Simulation summary

HSE06 on r²SCAN geometries run on α-Ga2O3 (R-3c) with a 3.12% Hf fraction on the Ga sublattice (1.3×10²¹ cm⁻³), periodic neutral impurities, r2SCAN lattice of the undoped host, spin-orbit coupling neglected (remark: not checked against measurements) finished: band velocity relative to the undoped band's (corrected for the array's band folding, at the Fermi surface) = 1, spectral weight kept by the unfolded band (at the Fermi surface) = 97 %, share of the band on Hf (at the Fermi surface) = 0.9 %, share of the band on the replaced atom before doping (at the Fermi surface) = 1.6 %
DFT-r2SCAN run on Ce-substituted anatase TiO2 (I41/amd) ([Ce] = 9.1×10²⁰ cm⁻³, 3.12% of Ti sites), periodic neutral impurities, r2SCAN lattice of the undoped host, spin-orbit coupling neglected (remark: not checked against measurements) finished: band velocity relative to the undoped band's (corrected for the array's band folding, conduction band, at the level that one electron per dopant would reach) = 0.79, spectral weight kept by the unfolded band (conduction band, at the level that one electron per dopant would reach) = 74 %, share of the band on Ce (conduction band, at the level that one electron per dopant would reach) = 19 %, share of the band on the replaced atom before doping (conduction band, at the level that one electron per dopant would reach) = 3.0 %
DFT-r2SCAN run on carbon-doped AlSb (F-43m) with a dopant concentration of 2.7×10²⁰ atoms/cm³ (1.56% of the antimony replaced), without spin-orbit coupling, r2SCAN+rVV10 cell size and shape kept as before doping, periodically spaced neutral dopants (remark: not checked against measurements) finished: band velocity relative to the undoped band's (corrected for the array's band folding, at the Fermi surface) = 0.98, spectral weight kept by the unfolded band (at the Fermi surface) = 95 %, share of the band on C (at the Fermi surface) = 0.4 %, share of the band on the replaced atom before doping (at the Fermi surface) = 1.4 %
LAK on r²SCAN geometries run on Se-doped GaAlAs2 (P-4m2, 1.4×10²¹ cm⁻³, 6.25% of As sites substituted), ordered-alloy model without spin-orbit coupling, periodic arrangement of neutral dopant atoms, undoped bulk r2SCAN cell dimensions (remark: not checked against measurements) finished: band velocity relative to the undoped band's (corrected for the array's band folding, at the Fermi surface) = 0.97, spectral weight kept by the unfolded band (at the Fermi surface) = 95 %, share of the band on Se (at the Fermi surface) = 4.5 %, share of the band on the replaced atom before doping (at the Fermi surface) = 2.5 %